Simulation summary

Compound & Symmetry & Case & Theory & Remark & Result \\
\hline
Rb3La2ErSe6 & C2/m & - & r2SCAN+rVV10 & - & electron effective mass m_n* (density of states) 1.4 m₀; effective density of states at the conduction band edge at room temperature 4.2e+19 cm⁻³; spacing of the two lowest CBs 0.24 eV; hole mass 1.0 m₀; hole DOS mass m_dh 1.8 m₀; valence band effective density of states N_v at room temperature 6.1e+19 cm⁻³ \\
Li4Cu3Cr3Sb2O16 & Cm, #8 & - & r2SCAN+U & - & calculated electronic band gap 0.00 eV \\
MgMn2Ge4O12 & C2, #5 & - & r2SCAN+U shifted to the HSE06 gap & - & refractive index (589 nm, nearly ⊥ ab plane) 1.79; index of refraction for b-polarized light (589 nm) 1.93; index of refraction at 589 nm along a principal axis tilted 6° from a 1.95 \\
HfMoCr & Imma & - & r2SCAN & - & unsigned on-site spin magnetic moment (Cr, w/ SOC) 1.91 μ_B \\
CaY2AgAu2Al3 & Amm2 & - & r2SCAN & - & average partial charge on calcium by Bader partitioning 1.37 e; average partial charge on yttrium by Bader partitioning 1.69 e; average partial charge on silver by Bader partitioning -2.26 e; average partial charge on gold by Bader partitioning -2.20 e; average partial charge on aluminum by Bader partitioning 0.63 e \\
ErCo3Ga2 & P6/mmm, #191 & - & r2SCAN & 4f moments left out & d ln μ/d ln V of the magnetic moment μ 1.48; bulk modulus −V(∂P/∂V) 136 GPa \\
MgPdAuSn & F-43m & 119Sn Mössbauer spectrum & r2SCAN & - & Sn isomer shift δ (vs. CaSnO3 or SnO2) 1.73 mm/s; electric quadrupole splitting at the tin nucleus 0.00 mm/s \\
Sr2Au17 & R-3m, #166 & - & r2SCAN & - & ⟨ε_2^inter⟩ (800–2500 nm) 48 \\
BaZn2As2 & P-3m1, #164 & - & r2SCAN & - & conduction-band effective mass 0.14 m₀ \\
Sr2CdBr6 & P-3, #147 & - & r2SCAN+rVV10 & - & mean Bader basin volume V_Bader of Sr 19.4 Å³; mean Bader basin volume V_Bader of Cd 18.4 Å³; mean Bader basin volume V_Bader of Br 33.4 Å³ \\
Y3GaN & Pm-3m, #221 & - & r2SCAN & - & calculated electronic band gap 0.00 eV \\
Co5IrGa6 & Cmmm & - & r2SCAN & - & average partial charge on cobalt by Bader partitioning -0.27 e; average partial charge on iridium by Bader partitioning -1.25 e; average partial charge on gallium by Bader partitioning 0.43 e \\